Computed values

diamond cubic silicon, pair made of interstitial Si and substitutional Ge, charge -1, spin 1/2, about Cs symmetry, nucleus: Si with 4 Si at 2.36 to 2.37 Å, 2.94 Å from the atom with the most spin, mean of 2 alike | DD-PBE0 on HSE06 geometries (remark: probably depends on the cell's size; sensitive to the k-mesh; the isotropic part lacks core polarization) | isotropic ²⁹Si hyperfine coupling a -87.0 MHz | axial ²⁹Si hyperfine coupling b (A∥ = a + 2b) -1.86 MHz
beta-silicon nitride, Si monovacancy, charge 0, spin 1, about Cs symmetry, nucleus: Si with 4 N at 1.71 to 1.74 Å, 1.71 Å from the atom with the most spin, mean of 2 alike | DD-PBE0 on HSE06 geometries (remark: the isotropic part lacks core polarization) | isotropic ²⁹Si hyperfine coupling a 14.7 MHz | axial ²⁹Si hyperfine coupling b (A∥ = a + 2b) -0.34 MHz
4H-silicon carbide, pair made of O on the C site and B on the C site, 4H polytype, charge 0, spin 1/2, on the hexagonal site of C and the quasi-cubic site of C, about Cs symmetry, nucleus: Si with 3 C at 1.86 to 1.87 Å, with the most spin | r2SCAN on HSE06 geometries (remark: the isotropic part lacks core polarization) | isotropic ²⁹Si hyperfine coupling a -404 MHz | axial ²⁹Si hyperfine coupling b (A∥ = a + 2b) -64.2 MHz
alpha-quartz silicon dioxide, silicon–oxygen divacancy, charge +1, spin 1/2, about C1 symmetry, nucleus: Si with 4 O at 1.57 to 1.90 Å, 1.9 Å from the atom with the most spin | DD-PBE0 on HSE06 geometries (remark: this charge is never the stable one; the isotropic part lacks core polarization) | isotropic ²⁹Si hyperfine coupling a 12.3 MHz | axial ²⁹Si hyperfine coupling b (A∥ = a + 2b) -1.03 MHz
sinoite (disilicon dinitride oxide), C on the N site, charge 0, spin 1/2, about C1 symmetry, nucleus: Si with 1 O at 1.62 Å and 3 N at 1.72 to 1.73 Å, 4.44 Å from the atom with the most spin | PBEsol on HSE06 geometries (remark: the isotropic part lacks core polarization) | isotropic ²⁹Si hyperfine coupling a -6.86 MHz | axial ²⁹Si hyperfine coupling b (A∥ = a + 2b) -0.88 MHz